Calculated properties

[r²SCAN] Na2TiF6 in P-31m: calculated band gap = 5.50 eV
[HSE06] wurtzite BP in P63mc: calculated band gap = 1.68 eV [observed: BP (F-43m): band gap = 2.0 eV (298 K)]
[r²SCAN] NaCaHoH6 in P-6 (remark: 4f levels left out): calculated band gap = 3.66 eV
[r2SCAN+rVV10] Ca3AuN in Pm-3m: calculated band gap = 0.00 eV
[HSE06] Lu2O2(SO4) in I-42m: calculated band gap = 6.97 eV
[HSE06] RbK3S4 in C2: calculated band gap = 3.10 eV
[r2SCAN+rVV10] RbPaO3 in Fd-3m: calculated band gap = 3.09 eV
[HSE06] beta-CuI in P63mc: calculated band gap = 2.71 eV [observed: CuI (F-43m): band gap = 2.95 eV (298 K)]
[r²SCAN] CaZnAl2 in Cmcm: calculated band gap = 0.00 eV
[GW (G0W0 from r2SCAN)] NaPF6 in Fm-3m: calculated band gap = 13.48 eV
[DD-RSH-CAM with spin-orbit coupling] 2H-PbI2 in P-3m1: calculated band gap = 2.57 eV [observed: band gap = 2.55 eV]
[PBE] SrCu5 in P6/mmm: calculated band gap = 0.00 eV
[r²SCAN] BaCaSiS4 in Pnma: calculated band gap = 3.37 eV
[DD-RSH-CAM with spin-orbit coupling] Li4BrCl3 in P-43m: calculated band gap = 8.97 eV
[HSE06] YScO2Te in Cmcm: calculated band gap = 1.23 eV
[HSE06] Sr(OH)2 in Pnma: calculated band gap = 5.92 eV